Compound  Symmetry  System  Method  Remark  Result
one Sn atom on a free-standing 1H-MoTe$_{2}$ sheet with an O impurity on one Te site of the upper surface  -  -  rev-vdW-DF2 on r2SCAN+rVV10 geometries  the same calculation in r2SCAN+rVV10 missed its lab check  binding energy (at its deepest site, against the free atom, positive if bound) 1.56 eV; energy relative to the free atom (at the transition state for passing through) 0.75 eV; energy relative to an adatom on the pristine sheet (at its deepest site) -0.39 eV; energy relative to an adatom on the pristine sheet (at the transition state for passing through) 1.93 eV
pyridine adsorbed on bare CoSi2(111), ending in a Si-Co-Si trilayer  -  adsorbed as the whole molecule, 0.91 per square nanometre  vdW-DF2  -  shortest bond from adsorbate N to surface Si 2.01 Å
Mo on Hf's site in free-standing monolayer 1T-HfSe2  -  -  hybrid DFT (HSE06)  a shallow level, mostly set by the cell's size; depends on the cell's size; such values missed their lab check  transition level above valence band (0/-1) 0.21 eV; transition level below conduction band (0/-1) 1.16 eV; transition level relative to the vacuum level (0/-1) -5.93 eV
reaction Ru(acac)2(CO)* → Ru(acac)2* + CO* on Ru(0001)  -  acac: acetylacetonate  rev-vdW-DF2  -  Ru-C distance in the transition state (breaking bond) 3.16 Å; magnitude of the transition state's imaginary frequency (rigid slab) 104 cm-1; net Bader charge on the adsorbate in the transition state -1.20 e; zero-point correction to the forward barrier -0.01 eV
cubic Y2O3  Ia-3  Rh on Y's site, on the 8a site with 6 O neighbours at a mean 2.28 Å  DD-RSH-CAM  this charge state isn't settled  distance from the Rh atom to its nearest neighbour, O (charge 0) 2.13 Å; displacement of the Rh atom from the lattice site (charge 0) 0.00 Å; distance from the Rh atom to its nearest neighbour, O (charge -1) 2.20 Å; displacement of the Rh atom from the lattice site (charge -1) 0.00 Å; distance from the Rh atom to its nearest neighbour, O (charge -2) 2.50 Å; displacement of the Rh atom from the lattice site (charge -2) 0.00 Å
In-Ga-Zn oxide (amorphous, 2:1:1 metal atomic ratio)  -  Zn atom (bonded to 5 O; to 4 O without the defect; 2.67 Å from the defect) at interstitial H (charge -1; as H on metal; nearest metals Zn at 1.7 Å, In at 1.9 Å, In at 2.6 Å, Zn at 2.7 Å and In at 3.0 Å)  DFT (r2SCAN)  not checked against measurements; a learned potential made the glass; usually not the lowest form at this charge; without the cell's charged background, about 0.2 eV higher per unit of positive charge; with the core hole its sign may differ  initial-state Zn 1s binding-energy shift (relative to its element's mean in the defect-free film) -0.03 eV; initial-state Zn 1s binding-energy shift (relative to the same atom without the defect) -0.09 eV
gas-phase dissociative electron attachment e⁻ + Si(OH)(OEt)3 → Si(OEt)3⁻ + OH  -  -  r2SCAN-D4//ωB97X-D3(BJ)  not checked against measurements  thermochemical threshold energy at 0 K 4.35 eV
Si-terminated MoSi$_{2}$(10$\bar{1}$1) slab (hexagonal bulk structure) with SiH$_{3}$F adsorbed  -  -  optB88-vdW//rev-vdW-DF2  the same calculation in rev-vdW-DF2 missed its lab check  adsorption energy (negative if bound) -0.31 eV; formation energy (against HF(g), SiH4(g) and H2(g)) -1.47 eV
Ba- and Ta-codoped o-Hf$_{0.5}$Zr$_{0.5}$O$_{2}$ (Pca2₁), Ba at 6.25% and Ta at 12.5% of the cation sublattice  -  unstressed, disorder represented by a single Hf$_{13}$Zr$_{13}$Ta$_{4}$Ba$_{2}$O$_{64}$ quasirandom cell  r2SCAN+rVV10  -  effective coordination number of Ba 6.8; mean bond length of Ba 2.508 Å; effective coordination number of O 3.2; mean bond length of O 2.124 Å
amorphous HfO$_{2}$ surface bearing 6.7 OH groups per nm²  -  MoCl5 adsorbed on a full inhibitor layer of acetic acid (bound by AcOH + OH* → C2H3O2* + H2O; 6.7 per nm²), less one molecule per cell,, A = 1.19 nm², P = 10 Pa  transition-state theory on HSE06-D3(BJ)//r2SCAN+rVV10  not checked against measurements; one patch of a glass that a learned potential made; with estimated vibrations  log10 of the equilibrium fractional coverage by the intact molecule, ignoring reactions (400 °C) -4.1
ferroelectric orthorhombic zirconia  -  substitutional Ni on the Zr site (NiZr)  hybrid DFT (HSE06)  a charge may not be stable; a further charge may be stable; this method missed its lab check  lowest stable charge -4 e
TiSi2  Fddd  interstitial He, another low site, He next to 2 Ti and 1 Si, 1.34 Å from the nearest ideal Si site  RPBE on rescaled r2SCAN geometries  not checked against measurements  relative energy (above r2SCAN's most stable site, which has He next to 1 Ti and 2 Si, host Si displaced off the lattice sites; without zero-point energy) 0.01 eV
polar orthorhombic Pca2₁ HfO$_{2}$ with La on an Hf site paired with a vacant O site at the 180° domain wall on (100)  -  with the tetragonal pattern reversed and the polar layers in register, charge +1, defect at (0, 0, 0) and (0.25, -0.25, -0.25) of the non-polar parent's cell, 3-fold O site, one defect per 51 Å² of wall  r2SCAN on r2SCAN+rVV10 geometries  not checked against measurements; uncorrected for its images' field, which can attract the wall  size of its energy difference between the two domains 0.225 eV
C$_{2}$H$_{6}$* dissociation to C$_{2}$H$_{5}$* + H* at the (111) surface of copper  -  -  RPBE//rev-vdW-DF2  the reactant is unbound in this method, so this means little  activation barrier from the adsorbed reactant 1.77 eV
gas-phase dissociation OiPr⁺ (rearranged) → Me2CO + H⁺  -  parent molecule: isopropoxyl radical  ωB97M-V//ωB97X-D3(BJ)  not checked against measurements  dissociation energy at 0 K 8.35 eV
tetragonal (P4mm) KNbO$_{3}$(001) sandwiched between IrO$_{2}$-terminated SrIrO$_{3}$(001) electrodes under short-circuit conditions  -  17 cation planes thick, ending in KO, cubic perovskite SrIrO3 strained to fit the film, abrupt single-domain model, planes counted from the interface that the polarization points away from  r2SCAN+rVV10  not checked against measurements  out-of-plane polar cation-anion offset in cation plane 1 -0.01 Å; out-of-plane polar cation-anion offset in cation plane 2 0.07 Å; out-of-plane polar cation-anion offset in cation plane 3 0.05 Å; out-of-plane polar cation-anion offset in cation plane 4 0.08 Å; out-of-plane polar cation-anion offset in cation plane 5 0.04 Å; out-of-plane polar cation-anion offset in cation plane 6 0.08 Å
monoclinic (P21/c) HfO2 with In on 3.12% of the cation sites and Nb on 3.12% of the cation sites  -  stress-free, one quasi-random Hf30InNbO64 cell  r2SCAN+rVV10  not checked against measurements  theoretical band gap (counting any defect levels) 3.45 eV
zero-bias MIM junction of FE Hf$_{0.5}$Zr$_{0.5}$O$_{2}$(001) (Pca2_1) with W(110) on both sides  -  8 cation planes thick, ordered alloy, bcc W strained to fit the film, abrupt single-domain model, polarization counted from cubic fluorite, with 1/2 O removed and 1/2 F added for each outermost cation at its top interface, polarized away from the top interface, at the interface that the polarization points toward  r2SCAN+rVV10  not checked against measurements  areal density of contacts from the film's Hf to the electrode's W 15.1 per nm²; shortest length of contacts from the film's Hf to the electrode's W 2.83 Å; mean length of contacts from the film's Hf to the electrode's W 3.29 Å
Si(100)-(2×1) with two H per dimer, one on each dimer atom  -  (dimethylamino)trimethylsilane adsorbed, supercell area of 1.18 nm²  r2SCAN+rVV10  not checked against measurements  molecular adsorption energy (negative if bound) -0.45 eV
the gas-phase ion-pair formation e⁻ + CH3C≡CH → C2H⁻ + CH3⁺ + e⁻  -  parent molecule: propyne  ωB97M-V//ωB97X-D3(BJ)  not checked against measurements  thermochemical threshold energy at 0 K 12.17 eV
decomposition of *Rh(CH$_{2}$CHCH$_{2}$)$_{3}$ to *Rh(CH$_{2}$CHCH$_{2}$)$_{2}$ and *CH$_{2}$CHCH$_{2}$ on NH-modified Rh(111) (NH coverage 5.7 nm⁻²)  -  A = 1.57 nm²  harmonic transition-state theory on rev-vdW-DF2  this method missed its lab check on clean surfaces' barriers; any barrier to entering the layer is left out; no saddle, and the path may rise further; may be too fast, as any rise to the separated fragments isn't counted  log10 of the reaction probability per collision from the gas (300 °C, if the layer doesn't block it) -5.2
β-Si3N4(0001) with 6.0 NH2 and 6.0 NH per nm²  -  etch step (*N)2(*NH)Si(NH2) + HF(g) → (*N)2(*NH)SiF + NH3(g) (HF replacing NH2), 1.50 nm² cell  transition-state theory on ωB97M-V//r2SCAN+rVV10 with a CCSD(T) cluster correction  r2SCAN+rVV10 missed its lab check on barriers  log10 of the rate of crossing the barrier in s⁻¹ (from the gas at 1 Torr, per free site, 250 °C) -1.8; log10 of the rate of crossing the barrier in s⁻¹ (from the gas at 1 Torr, per free site, 600 °C) -0.1; log10 of the rate constant of crossing the barrier in s⁻¹ (from the adsorbed state, 25 °C) -4.9; log10 of the rate constant of crossing the barrier in s⁻¹ (from the adsorbed state, 250 °C) 2.5; log10 of the rate constant of crossing the barrier in s⁻¹ (from the adsorbed state, 600 °C) 6.5
splitting of cyclo[CH$_{2}$CH$_{2}$CHCHCH] into cyclopentadiene and atomic hydrogen on iridium (111) (all species adsorbed)  -  -  harmonic transition-state theory on r2SCAN+rVV10//rev-vdW-DF2  the same calculation in rev-vdW-DF2 missed its lab check on barriers  log10 of the forward rate constant in s⁻¹ (200 °C) 11.5; log10 of the forward rate constant in s⁻¹ (300 °C) 11.8; log10 of the forward rate constant in s⁻¹ (400 °C) 12.0; log10 of the backward rate constant in s⁻¹ (300 °C, per site at unit coverages) 5.5
heavily tin-doped GaN (P63mc, 6.25% of the gallium replaced, 2.7×10²¹ dopant atoms/cm³)  -  periodically doped with neutral impurities, r2SCAN cell parameters from before doping, excluding SOC  TASK on r2SCAN geometries  not checked against measurements  dopant scattering potential for electrons (rms matrix element times cell volume, between states 0.61 Å⁻¹ apart and 1.21 eV from the band edge) 130 eV Å³
Pca2₁ ZrO$_{2}$ with 3.12% Sr on cation sites, compensated by vacancies on 1.56% of O sites  -  (111)-oriented film at -1% biaxial strain, single Zr$_{31}$SrO$_{63}$ special quasirandom structure, lowest unconstrained polarization-switching path found for 32 formula units  DFT (PBEsol)  not checked against measurements  switching barrier 32.2 meV per formula unit
amorphous InGaZnO4 of low density (4.75 g/cm³)  -  O atom (of a hydroxyl; neighbours Zn at 2.08 Å (which has 4 O), In at 2.20 Å (5 O), In at 2.21 Å (6 O); H at 0.975 Å; 0.98 Å from the defect) at interstitial H (charge -1; as a hydroxyl; nearest metals In at 2.5 Å, Zn at 2.5 Å, In at 2.8 Å, Ga at 2.9 Å and In at 3.0 Å)  DFT (r2SCAN)  such values missed their lab check; a learned potential made the glass; metals trap two of the electrons, and in HSE06 such forms are almost never as stable as charge +1  quadrupole coupling C_Q of ¹⁷O -6.28 MHz; field-gradient asymmetry η 0.36
oxygen vacancy in an W(110)/m-HfO$_{2}$(010)/W(110) electrode stack  -  monoclinic HfO$_{2}$ region, 8.8 Å away from the last atomic plane of the electrode at interface 2, bonded to 3×Hf, 9.4×10¹³ cm⁻²  LAK  one site in one model; not checked against measurements  formation energy at the electrode's Fermi level (against O2 molecules) 6.73 eV; scavenging energy to move this site's O into the electrode (negative if favourable) (between the electrode's inner atoms) 7.52 eV; energy to move this site's O to the nearer interface (negative if favourable) 2.44 eV
amorphous oxide of Ga and Zn in the atomic ratio 1:1  -  Zn atom (bonded to 3 O at 1.88 to 1.99 Å), pristine structure from quench run 2  r2SCAN with semicore states  such values missed their lab check; a learned potential made the glass  quadrupole coupling C_Q of ⁶⁷Zn 46.5 MHz
an isolated pair of neutral Al and Ir atoms  -  lowest electronic state found, head-on collision, by centre-of-mass energy  scalar-relativistic ωB97M-V  not checked against measurements; lacks spin-orbit coupling, which matters here  distance of closest approach (at 1 eV) 1.705 Å; distance of closest approach (at 3 eV) 1.636 Å; distance of closest approach (at 10 eV) 1.481 Å; distance of closest approach (at 30 eV) 1.278 Å; distance of closest approach (at 100 eV) 1.025 Å
amorphous Al2O3 with 7.2 OH per nm²  -  surface O atom (bonded to H, and to O of the adsorbate; accepting an H bond from O; 0.2 Å above the adsorbate-free surface's top heavy atom) beside reacted atomic O (turned into HO2 (with OH from the slab, on Al)), coverage 0.90 per nm²  PBEsol ΔSCF on r2SCAN+rVV10 geometries  one small patch, and a learned potential made the glass; the surface is metastable, as it has a lower form; other products may be lower; less sure, as electrons probably drifted into a level that the hole pulls down  core-level O 1s binding energy (from the vacuum level of the adsorbate-free surface, calibrated to one measured line) 538.85 eV; core-level O 1s binding-energy shift (relative to the substrate's own line) 2.81 eV
amorphous SiO$_{2}$ surface bearing 4.1 OH groups per nm²  -  reaction [C4H9O3P]H* + Ru(EtCp)2 → [C4H9O3P]Ru(EtCp)* + EtCpH (Ru(EtCp)2 = bis(ethylcyclopentadienyl)ruthenium) at a full inhibitor layer of butylphosphonic acid (bound by BuPO3H2 + OH* → PC4H10O3* + H2O; 3.4 per nm²), A = 1.45 nm², P = 10 Pa  transition-state theory on ωB97M-V//r2SCAN+rVV10  not checked against measurements; an upper limit; from a constrained structure, not a true saddle; one patch of a glass that a learned potential made; the slab has a lower form; with estimated vibrations  Arrhenius activation energy of the reaction from the adsorbed state (250 °C) 3.03 eV; log10 of the rate constant of the reaction from the adsorbed state in s⁻¹ (250 °C) -18.1; log10 of the reverse rate constant in s⁻¹ (250 °C) -0.2; log10 of the reaction probability per collision (250 °C) -29.1
conversion of adsorbed Cp to adsorbed CHCHCHCHCH on W(110)  -  -  optB88-vdW//rev-vdW-DF2  not checked against measurements  reaction energy (each species adsorbed separately) -0.66 eV